Computed values

1. Mg (Fm-3m), neutral Mg vacancy, 27-atom cell, from the pure elements: RPBE E_form 0.9 eV [expt.: Mg (P63/mmc): vacancy formation energy 0.89 eV (single-vacancy assignment uncertain)]
2. ZrP2 (Pnma), (010) surface, 5.2 Å film: SevenNet-l3i5 (machine-learned potential) surface energy 1.2 J/m²